Simulation summary

At the rVV10 level, B20 PdAl shows a density of states within about 0.4 eV of the Fermi level of 0.277 states/eV per atom.

At the r2SCAN level, a neutral copper-on-titanium antisite in Heusler TiCu2In (#225) (32 atoms per supercell) shows a density of states within about 0.4 eV of the Fermi level of 0.441 states/eV per atom.

According to r2SCAN, a neutral rhodium vacancy in Zr2RhPt3Si4 (#115) (40 atoms per supercell) has a density of states within about 0.4 eV of the Fermi level of 0.269 states/eV per atom.

At the HSEsol level, Zr2Te (C2/m) shows a density of states within about 0.4 eV of the Fermi level of 0.546 states/eV per atom.

According to HSE06, In5AlAs3Sb3 (#38) has a density of states within about 0.4 eV of the Fermi level of 0.289 states/eV per atom.

According to r2SCAN, HfIrCu4 (#216) has a density of states within about 0.4 eV of the Fermi level of 0.591 states/eV per atom.

According to rMS-RPBEl, bismuth at the arsenic position in luzonite Cu3AsS4 (1 of 4 replaced) has a density of states within about 0.4 eV of the Fermi level of 0.342 states/eV per atom.

At the PBEsol level, LaGa3 (#194) shows a density of states within about 0.4 eV of the Fermi level of 0.321 states/eV per atom.

At the OFR2 level, rhodium at the niobium position in NbIr (#123) (25% Rh doping) shows a density of states within about 0.4 eV of the Fermi level of 0.570 states/eV per atom.

At the LDA level, arsenic at the oxygen position (next to 1 Ti and 2 V) in TiVO4 (#109) (1 of 24 replaced) shows a density of states within about 0.4 eV of the Fermi level of 0.389 states/eV per atom, a spin polarisation near the Fermi level of 77.28 %, a net spin moment of the cell of 8.999 μB and a largest spin moment on one atom of 1.530 μB.

At the MS0 level, Pt7NiSi8 (#6) shows a density of states within about 0.4 eV of the Fermi level of 0.256 states/eV per atom.

According to TASK, ScHfMn4 (#216) has a density of states within about 0.4 eV of the Fermi level of 0.829 states/eV per atom, a spin polarisation near the Fermi level of -37.14 % and a largest spin moment on one atom of 3.017 μB.